Computed values

Cs2AgAs (Cmcm), neutral Cs-on-Ag antisite, 32-atom cell, from the pure elements
functional: PET-OMat-S (machine-learned potential)
formation energy: 1.56 eV

HfVS₂Se₂, neutral Hf vacancy (Vac_Hf) in a sheet, 36-atom cell, from the pure elements
functional: DFT-HSE06
remark: doubtful: it includes the strain energy of another functional's geometry
formation energy: 7.46 eV

YNi2Ga (P63/mmc), neutral Ni-on-Y antisite, 32-atom cell, from the pure elements
functional: DFT-r2SCAN
formation energy: 3.45 eV

GaGe2Sb (I-42d), neutral Ga-on-Sb antisite, 32-atom cell, from the pure elements
functional: SevenNet-0 (machine-learned potential)
formation energy: -0.13 eV

Sc₄Ir₃Ag (R3̄m, #166), neutral Sc vacancy (VSc) (next to 3 Ag, 5 Ir and 6 Sc), 32-atom cell, from the pure elements
functional: DFT-r2SCAN
formation energy: 3.28 eV

CaZn₁₁ (I4₁/amd, #141), neutral Zn vacancy (VZn) (site 1 of 3), 24-atom cell, Ca-rich
functional: AM05
remark: doubtful: it includes the strain energy of another functional's geometry
formation energy: 0.69 eV

TiMn₂Pt (P4/mmm, #123), neutral H in an interstitial position (Hᵢ), 32-atom cell, from the pure elements
functional: r2SCAN+rVV10
remark: doubtful: it includes the strain energy of another functional's geometry
formation energy: -0.19 eV

Cd₄AsSe₂I (I4̄2m, #121), neutral Cd vacancy (VCd), 32-atom cell, from the pure elements
functional: DFT (LDA)
remark: doubtful: it includes the strain energy of another functional's geometry
formation energy: 2.76 eV

SbSe (C2/m, #12), neutral Sb vacancy (VSb), 36-atom cell, Sb-rich
functional: HSE06+D3(BJ)
remark: doubtful: it includes the strain energy of another functional's geometry
formation energy: 1.10 eV

BaAlGeF (P4/nmm, #129), neutral F vacancy (VF), 32-atom cell, from the pure elements
functional: PBEsol+D3(BJ)
remark: doubtful: it includes the strain energy of another functional's geometry
formation energy: 5.49 eV

TiMo₇ (P2/m, #10), neutral Mo vacancy (VMo) (site 1 of 4), 32-atom cell, Mo-rich
functional: DFT-PBEsol
formation energy: 3.66 eV

Cs₂AsBr₅ (I4mm, #107), neutral Br vacancy (VBr) (site 1 of 2), 32-atom cell, from the pure elements
functional: DFT-r2SCAN
formation energy: 1.75 eV

PdAg3 (P63/mmc), neutral Ag-on-Pd antisite, 24-atom cell, Pd-rich
functional: DFT-PBEsol
formation energy: 0.17 eV

NaBa4CuC2O10 (I-42m), neutral O vacancy (site 1 of 3), 36-atom cell, from the pure elements
functional: DFT-HSE06
formation energy: 4.94 eV

Ta₁₃Cr₃ (Amm2, #38), neutral Ta vacancy (VTa) (site 3 of 7), 32-atom cell, Ta-rich
functional: vdW-DF2
remark: doubtful: it includes the strain energy of another functional's geometry
formation energy: 2.14 eV

ordered InP₀.₃₇₅As₀.₆₂₅ (R3m, #160), neutral In vacancy (VIn) (site 5 of 8), 48-atom cell, from the pure elements
functional: MS-PBEl
remark: doubtful: it includes the strain energy of another functional's geometry
formation energy: 3.49 eV

Y₂PtAl₆Ge₄ (R3̄m, #166), neutral Pt vacancy (VPt), 52-atom cell, from the pure elements
functional: DFT-HSE06
remark: doubtful: it includes the strain energy of another functional's geometry
formation energy: 5.13 eV

MgYPt₂ (Fm3̄m, #225), neutral antisite Y on the Pt sublattice (YPt), 32-atom cell, from the pure elements
functional: BEEF-vdW
remark: doubtful: it includes the strain energy of another functional's geometry
formation energy: 2.65 eV

HfNbRh₆ (P4/mmm, #123), neutral antisite Nb on the Rh sublattice (NbRh) (site 2 of 2), 32-atom cell, from the pure elements
functional: DFT-r2SCAN
formation energy: 0.85 eV

SnGe₁₁ (R3, #146), neutral antisite Ge on the Sn sublattice (GeSn), 48-atom cell, Sn-rich
functional: r2SCAN+SOC
remark: doubtful: it includes the strain energy of another functional's geometry
formation energy: -0.20 eV

Ti₃IrO (I4/mcm, #140), neutral H in an interstitial position (Hᵢ), 30-atom cell, from the pure elements
functional: optPBE-vdW
remark: doubtful: it includes the strain energy of another functional's geometry
formation energy: 0.15 eV

Ca₂Pt₄Zn₃Ga (P4̄m2, #115), neutral Ca vacancy (VCa), 30-atom cell, from the pure elements
functional: DFT-PBEsol
formation energy: 3.75 eV

CaCuSb (P6₃/mmc, #194), neutral Cu vacancy (VCu), 24-atom cell, from the pure elements
functional: DFT-r2SCAN
formation energy: 0.13 eV

YAlSn₂ (P4/mmm, #123), neutral antisite Y on the Sn sublattice (YSn), 32-atom cell, from the pure elements
functional: AM05
remark: doubtful: it includes the strain energy of another functional's geometry
formation energy: -0.19 eV